Computed values

monoclinic Y2Ni2AlGa3 (space group Cm, No. 8) | LDA (remark: doubtful: it includes the strain energy of another functional's geometry) | enthalpy of mixing ΔH_mix from the Cmcm end members YNiGa2 and YNiAl2 -1.652 meV/atom